a bilayer of GaSe-type GaInS2 (S-In-Ga-S from the bottom) on ZrS2 midway between AbC AbbA and AbC BccB stacking, sites lettered from the bottom, anions in capitals, strained to a common lattice by LDA (remark: not checked against measurements) -> energy relative to AbC AbbA stacking 22.71 meV per unit cell, interlayer spacing between the facing atomic planes 2.956 Å, electrostatic potential step (vacuum above minus below) 448.7 mV
bilayer of GaSe-type GaInS2 (S-Ga-In-S from the bottom) on SnS2 in AbC CaaC stacking, sites labeled bottom to top, uppercase for anions and lowercase for cations, strained to the same lattice parameter by LDA (remark: not checked against measurements) -> energy relative to AbC AbbA stacking 71.57 meV per unit cell, interlayer spacing between the facing atomic planes 3.672 Å, electrostatic potential step (vacuum above minus below) -379.9 mV